First-principles data

r²SCAN predicts that CdPbTe2 in C2/m, No. 12 has an average distance from the Cd site to the atoms in its nearest-neighbour shell of 3.046 Å.
r²SCAN gives Nb3Ga4 in Immm a density of states N(E) averaged over approximately E_F ± 0.2 eV of 0.423 states/eV per atom, a shear modulus (VRH average) of 72.70 GPa, a Hill Young's modulus E_H of 188.6 GPa, a ν_H of 0.297, a polycrystalline longitudinal sound velocity of 5.582 km/s and a S-wave velocity of the polycrystalline material of 2.998 km/s.
PET-OMat-S (machine-learned potential) predicts that Ge6SSe2Te3 in C2/m, No. 12 has a lowest optical phonon frequency at Γ (imaginary shown as negative) of -109.1 cm^-1.
r²SCAN predicts that Hg3Zn5S5Se3 in P3m1 has a volume of 23.0 Å3/atom.